First-principles data

PBEsol predicts that the Sc2S3 (010) surface (Fddd) (film 10.3 angstroms in thickness) has a conduction band minimum below the vacuum level of 4.55 eV. r2SCAN gives the GdCr2Si2 (100) surface (I4/mmm) (film 3.8 angstroms in thickness) (remark: doubtful) a net magnetization of 3.20 μB/atom.